Compound & Case & Functional & Remark & Core-level Cu 2p3/2 binding energy (from the Fermi level, calibrated to one measured line) [eV] & Core-level Cu 2p3/2 binding-energy shift (relative to the substrate's own line) [eV] \\
\hline
bare Cu(111) & surface Cu atom (bonded to 9 Cu, and to Ga of the adsorbate; level with the adsorbate-free surface's top heavy atom; one of 3 alike) beside intact adsorbed GaCl, coverage 1.14 per nm² & RPBE ΔSCF on r2SCAN+rVV10 geometries & its lab check passed, but had no case like this & 932.94 & 0.13 \\